Calculated properties

tetragonal La2Rh4ZnGe3 in P-4m2 | r2SCAN meta-GGA | V/N 18.5 Å³/atom
EuSb2O6 in P-31m | r2SCAN meta-GGA | V/N 14.4 Å³/atom
orthorhombic La3ZnSi3 in Imm2 | r2SCAN meta-GGA | V/N 24.5 Å³/atom
hexagonal BaGa3Cr9O19 in P6_3mc | r2SCAN+U | V/N 10.5 Å³/atom
cubic ordered Hf0.5Zr0.5Ru in Fm-3m | r2SCAN meta-GGA | V/N 17.1 Å³/atom
Sr2PtIn2 in C2/m | r2SCAN meta-GGA | V/N 29.4 Å³/atom
MnRhSi in Ima2 | r2SCAN meta-GGA | V/N 13.7 Å³/atom
La3Mg2Pt3 in P63/mcm | r2SCAN meta-GGA | V/N 24.1 Å³/atom
monoclinic TlAg2CdCl8 in P2/m | r2SCAN+rVV10 | V/N 24.9 Å³/atom
triclinic C13H11CuN3O5S in P1 | r2SCAN+rVV10 | V/N 10.4 Å³/atom
Na2PdSiP2 in Ibam | r2SCAN meta-GGA | V/N 18.1 Å³/atom
rhombohedral RbKGa2H8 in R-3 | r2SCAN meta-GGA | V/N 16.6 Å³/atom